Compound, Space group, Case, Theory, Remark, In 3d EB(defective) − EB(pristine) in the initial-state picture for an atom 2.8 Å from the defect centre [eV], In 3d EB(defective) − EB(pristine) in the initial-state picture for an atom 3.1 Å from the defect centre [eV], In 3d EB(defective) − EB(pristine) in the initial-state picture for an atom 3.2 Å from the defect centre [eV], In 3d EB(defective) − EB(pristine) in the initial-state picture for an atom 3.5 Å from the defect centre [eV], In 3d EB(defective) − EB(pristine) in the initial-state picture for an atom 3.6 Å from the defect centre [eV], In 3d EB(defective) − EB(pristine) in the initial-state picture for an atom 4.0 Å from the defect centre [eV]
bixbyite indium sesquioxide, Ia-3, "Vac_In–Vac_O pair, -1 charge state, on the indium site with 6 oxygen neighbors between 2.13 and 2.23 Å", r2SCAN, "such values missed their lab check, which had only other elements", -0.05, 0.42, 0.33, -0.61, -0.62, -0.72